DFT results

Crystal; Symmetry; Theory; Average QTAIM atomic volume of Ba [Å³]; Average QTAIM atomic volume of Mg [Å³]; Average QTAIM atomic volume of Ga [Å³]; Average QTAIM atomic volume of Ge [Å³]
Ba₂MgGa₄Ge₃; P4̄m2; r2SCAN; 26.9; 8.4; 24.0; 25.6